DFT results

formula, symmetry, method, "electrons per atom (filled shells, Ba 5p)", "band centre from the Fermi level (filled shells, Ba 5p) [eV]", "electrons per atom (filled shells, Y 4d)", "electrons per atom (filled shells, Pd 4d)", "band centre from the Fermi level (filled shells, Pd 4d) [eV]", "electrons per atom (filled shells, P 3p)"
trigonal BaYPd2P2, "P-3m1, #164", r²SCAN, 6.0, -13.46, 1.9, 9.3, -3.26, 4.1